Crystal; Case; Theory; Remark; Result
amorphous SiO2 film surface with an areal OH density of 4.1/nm²; trichloro(propyl)silane adsorbed, 1.45 nm² supercell, gas pressure 10 Pa; transition-state theory on r2SCAN+rVV10; "not checked against measurements; one patch of a glass that a learned potential made; the slab has a lower form"; log10 of the equilibrium fractional coverage by the intact molecule, ignoring reactions (250 °C) -6.6
bare C54-TiSi2(001); "MoO2Cl2 adsorbed on a full inhibitor layer of acetylacetone (enol) (bound by Hacac → C5H7O2* + H*; 2.6 per nm²), less one molecule per cell,, 1.57 nm² cell, gas at 10 Pa"; transition-state theory on optB88-vdW//r2SCAN+rVV10; "not checked against measurements; the slab has a lower form; with estimated vibrations"; log10 of the equilibrium fractional coverage by the intact molecule, ignoring reactions (400 °C) 0.0
clean W(110) surface; "HfCl4 adsorbed on a full inhibitor layer of diethyl disulfide (bound by Et2S2 → 2 C2H5S*; 2.7 per nm²), 1.48 nm² supercell, gas pressure 10 Pa"; transition-state theory on optB88-vdW//r2SCAN+rVV10; "not checked against measurements; with estimated vibrations"; log10 of the equilibrium fractional coverage by the intact molecule, ignoring reactions (250 °C) -7.5
amorphous Al2O3 film surface with an areal OH density of 7.2/nm²; "WCl5 adsorbed on a full inhibitor layer of acetylacetone (enol) (bound by Hacac + OH* → C5H7O2* + H2O; 3.6 per nm²), 1.11 nm² supercell, gas pressure 10 Pa"; transition-state theory on optB88-vdW//r2SCAN+rVV10; "not checked against measurements; one patch of a glass that a learned potential made; the slab has a lower form; with estimated vibrations"; log10 of the equilibrium fractional coverage by the intact molecule, ignoring reactions (400 °C) -7.0
bare Co(0001); "HfCl4 adsorbed on a full inhibitor layer of 3-hexyne (bound by hexyne → C6H9* + ½ H2; 3.4 per nm²), less one molecule per cell,, 1.47 nm² cell, gas at 10 Pa"; transition-state theory on r2SCAN+rVV10; "not checked against measurements; with estimated vibrations"; log10 of the equilibrium fractional coverage by the intact molecule, ignoring reactions (250 °C) -7.1
Ge(100)-(2×1):H with one H per dimer atom; PCl3 adsorbed, 1.28 nm² supercell, gas pressure 10 Pa; transition-state theory on r2SCAN+rVV10; not checked against measurements; log10 of the equilibrium fractional coverage by the intact molecule, ignoring reactions (250 °C) -9.7
β-Si3N4(0001) with 6.0 OH and 6.0 NH per nm²; MoOF4 adsorbed, 1.50 nm² cell, gas at 10 Pa; transition-state theory on HSE06-D3(BJ)//r2SCAN+rVV10; "not checked against measurements; includes a surface proton's move; the slab has a lower form"; log10 of the equilibrium fractional coverage by the intact molecule, ignoring reactions (250 °C) -2.8
bare Ru(0001); "bis(ethylcyclopentadienyl)ruthenium adsorbed on a full inhibitor layer of butanethiol (bound by BuSH → C4H9S* + ½ H2; 5.7 per nm²), 1.57 nm² cell, gas at 10 Pa"; transition-state theory on rev-vdW-DF2//r2SCAN+rVV10; "not checked against measurements; with estimated vibrations"; log10 of the equilibrium fractional coverage by the intact molecule, ignoring reactions (250 °C) -10.5
amorphous HfO2 film surface with an areal OH density of 6.7/nm²; "methoxo(methyl)bis(methylcyclopentadienyl)hafnium adsorbed on a full inhibitor layer of acetylacetone (enol) (bound by Hacac + OH* → C5H7O2* + H2O; 3.3 per nm²), less one molecule per cell,, 1.19 nm² supercell, gas pressure 10 Pa"; transition-state theory on optB88-vdW//r2SCAN+rVV10; "not checked against measurements; one patch of a glass that a learned potential made; with estimated vibrations"; log10 of the equilibrium fractional coverage by the intact molecule, ignoring reactions (250 °C) -5.0
clean TiN(100) surface; "H2 adsorbed on a full inhibitor layer of pyridine (bound by pyridine → C5H4N* + ½ H2; 4.5 per nm²), 1.78 nm² supercell, gas pressure 10 Pa"; transition-state theory on optB88-vdW//r2SCAN+rVV10; r2SCAN+rVV10 missed its lab check on layers' densities and losses; log10 of the equilibrium fractional coverage by the intact molecule, ignoring reactions (250 °C) -9.2
hydroxylated monoclinic ZrO2(-111) with 4.5 bridging OH nm⁻²; trichloro(cyclopentadienyl)hafnium adsorbed, 1.33 nm² supercell, gas pressure 10 Pa; transition-state theory on ωB97M-V//r2SCAN+rVV10; "not checked against measurements; includes a rearrangement of the surface"; log10 of the equilibrium fractional coverage by the intact molecule, ignoring reactions (250 °C) 0.0
Si0.5Ge0.5(100)-(2×1) slab with one Cl adsorbed on each atom of the surface dimers; SiH4 adsorbed, 1.22 nm² supercell, gas pressure 10 Pa; transition-state theory on HSE06-D3(BJ)//r2SCAN+rVV10; "not checked against measurements; one random arrangement of the alloy"; log10 of the equilibrium fractional coverage by the intact molecule, ignoring reactions (250 °C) -7.7